Within hybrid DFT (HSE06), interstitial Fe in monoclinic HfO2 (P21/c) (in the lowest form on its migration path) (remark: not checked against measurements) is found to have an Ω_rel at q = 0 of 6.8 Å^3.

The O_N–Vac_Ga pair in wurtzite gallium nitride (P63mc) (most favourable atomic arrangement for each defect charge) was studied in DFT (r2SCAN) (remark: not checked against measurements), where its relaxation volume for q = -2, E_F at the VBM equals 1.9 Å^3, its ΔV_rel (q = -2, E_F = E_C) equals -9.6 Å^3, its slope of defect formation energy vs. (001) biaxial tensile strain, charge state -2, Fermi level at VBM equals 0 meV/%, its strain sensitivity of the defect formation energy under [100] uniaxial tensile stress, signed minimum over orientations (q = -2, Fermi level at VBM) equals -4 meV/% and its maximum strain derivative of the defect formation energy over orientations, uniaxial tension along [100], charge state -2, Fermi level at the VBM equals 8 meV/%.

Within DFT (r2SCAN), an Au_i center in silicon-I (most favourable atomic arrangement for each defect charge) is found to have a relaxation volume for q = +1, E_F at the VBM of 18.6 Å^3, a ΔV_rel (q = +1, E_F = E_C) of 15.8 Å^3, a slope of defect formation energy vs. (001) biaxial tensile strain, charge state +1, Fermi level at VBM of -143 meV/%, a strain sensitivity of the defect formation energy under [110] uniaxial tensile stress, signed minimum over orientations (q = +1, Fermi level at VBM) of -78 meV/% and a maximum strain derivative of the defect formation energy over orientations, uniaxial tension along [110], charge state +1, Fermi level at the VBM of -56 meV/%.

Within DFT (r2SCAN), Si on Cu's site in CuAl (C2/m) (the 2a Cu site, cell with β = 125°) is found to have a point-defect relaxation volume from a 240-site supercell calculation of 3.9 Å^3, a nearest defect atom–Cu distance of 2.48 Å and a Bader charge on the Si point-defect atom of -1.54 e.